CaGa<sub>2</sub>Te<sub>4</sub> [No. 82] by r2SCAN+rVV10 -> distance to the convex hull 75 meV per atom, cohesive energy (E<sub>coh</sub>) 3.36 eV atom⁻¹, theoretical density 4.99 g/cc, DFT+SOC formation energy -0.742 eV atom⁻¹
F<sub>6</sub>O<sub>2</sub>PSb [No. 2] by r2SCAN + SOC -> valence-band spin splitting Δ<sub>v</sub> 0.00 meV, coefficient α of the SOC-induced valence-band spin splitting 0.00 eV Å, spin splitting of the conduction band 0.00 meV, conduction-band spin-splitting coefficient α 0.00 eV Å
CCo<sub>6</sub>NZn<sub>2</sub> [No. 123] by r²SCAN -> bare Drude plasma energy 3.38 eV, minimum Drude plasma frequency over polarization directions 3.17 eV, first (lowest) plasmon energy 16.25 eV, plasmonic quality factor −ε<sub>1</sub>/ε<sub>2</sub> at 633 nm 0.10, solar absorptivity of the opaque material 47 %, luminous transmittance of a 10 nm thick film 28 %
Br<sub>2</sub>PaTe<sub>2</sub> [No. 12] by r2SCAN+rVV10 -> formation enthalpy -1.19 eV atom⁻¹
CuMgMnRh [No. 119] by r²SCAN -> density of states at the Fermi energy 0.26 per eV per atom
BCsO<sub>11</sub>S<sub>3</sub> [No. 14] by r²SCAN -> calculated E<sub>gap</sub> 6.70 eV
In<sub>5</sub>Pt<sub>2</sub>Zr<sub>4</sub> [No. 10] by r²SCAN -> density of states at the Fermi level with spin-orbit coupling 0.47 per eV per atom
Au<sub>3</sub>Cu<sub>2</sub>Pt<sub>2</sub> [No. 2] by r²SCAN -> calculated band gap with SOC 0.00 eV
CoLa<sub>4</sub>LiO<sub>8</sub> [No. 65] by r2SCAN+U -> magnetic moment per atom 0.00 μ_B/atom
ordered HfGa<sub>1.5</sub>Al<sub>0.5</sub> [No. 65] by r²SCAN -> 400–700 nm absorption cross section per volume of a sphere in water in the small-particle limit 11 μm²/μm³, 700–1350 nm absorption cross section per volume of a sphere in water in the small-particle limit 4.6 μm²/μm³
CMgN<sub>2</sub> [No. 194] by GW (G₀W₀@r2SCAN) -> calculated E<sub>g</sub> (direct) 6.82 eV, quasiparticle renormalization factor Z at the VBM 0.81, Z<sub>CBM</sub> 0.84
CaBi2O5 [C2/c] by r²SCAN -> electron effective mass at 7° from the normal to the bc plane 1.8 m₀, electron effective mass along the b axis 2.3 m₀, electron effective mass m<sub>e</sub>* at 7° from c 4.5 m₀